Calculations on In on the Si site (In_Si) in cubic RuSi (space group #221) with optB86b-vdW on r²SCAN geometries (remark: not checked against measurements) yield a solution energy of In relative to bulk In and bulk Si of 1.98 eV.
Calculations on a C atom (bonded to 3 H and C; C-C 1.51 Å; one of 3 alike) of intact adsorbed Si(OEt)4 on fluorinated monoclinic HfO2(-111), with 18.3 F per nm² (coverage 0.76 per nm²) with r²SCAN+rVV10 (remark: the surface is metastable, as it has a lower form; a bond of the surface opens) yield an internuclear distance of the carbon-hydrogen bond of 1.09 Å and a vertical position with respect to the top non-H surface atom prior to adsorption of 4.5 Å.
With r²SCAN ΔSCF on r²SCAN+rVV10 geometries, we obtain for an N atom (in C8H25HfN4; bonded to 2 C and Hf; one of 3 alike) of reacted Hf(NMe2)4 (turned into C8H25HfN4 (with H from the slab, on F)) on GaN(10-10), with one F on each top Ga and one H on each top N (surface concentration Γ = 1.01 nm⁻²) (remark: its lab check passed, but had no case like this; other products may be lower) an EB(N 1s) (adsorbate-free surface E_vac = 0, calibrated to one experimental line) of 403.61 eV, a ΔEB(N 1s) relative to the substrate line of -0.10 eV, an initial-state N 1s chemical shift referenced to the substrate signal of -1.43 eV and a ΔBE_final(N 1s) vs. substrate peak of 1.33 eV.
Calculations on the gas-phase reaction Rh(tfac)3 → Rh(tfac)2 + tfac (tfac: trifluoroacetylacetonato) with a collision-limit estimate on PBE0-D3(BJ) (remark: not checked against measurements) yield a log10 of an upper bound on the high-pressure rate constant in s⁻¹ at 400 °C of -0.2.